Simulation summary

We ran DFT-r2SCAN on Ca on Hf's site next to Sn on Hf's site in monoclinic HfO2 (space group P21/c) (charge -2) (remark: such values missed their lab check) and found that its initial-state O 1s binding-energy shift from the perfect crystal (one atom 3.1 Å from the defect's centre, the highest in value of 3 sorts there) is -0.66 eV, its initial-state O 1s binding-energy shift from the perfect crystal (one atom 3.2 Å from the defect's centre, the lower in value of 2 sorts there) is -0.99 eV, its initial-state O 1s binding-energy shift from the perfect crystal (one atom 3.2 Å from the defect's centre, the higher in value of 2 sorts there) is -0.24 eV, its initial-state O 1s binding-energy shift from the perfect crystal (one atom 3.6 Å from the defect's centre) is -0.06 eV, its initial-state O 1s binding-energy shift from the perfect crystal (one atom 3.9 Å from the defect's centre) is -0.78 eV and its initial-state O 1s binding-energy shift from the perfect crystal (one atom 4.0 Å from the defect's centre) is -0.05 eV. We ran rev-vdW-DF2 on HCOOH(ads) → CHOH(ads) + O(ads) on acetylacetonate-covered Ir(111) (3.1 ligands/nm²) (1.61 nm² cell, acac: acetylacetonate) (remark: this method missed its lab check on clean surfaces' barriers; the layer rearranges into a lower form than its reference; the layer has a lower arrangement that the search missed; counts from the reactant's rearranged layer; the top may be too high, as its layer is in a higher form than the reactant's; the search may have missed a lower arrangement of the layer) and found that its activation barrier from the adsorbed reactant is 1.77 eV and its reverse activation barrier from the separately adsorbed products is 0.58 eV.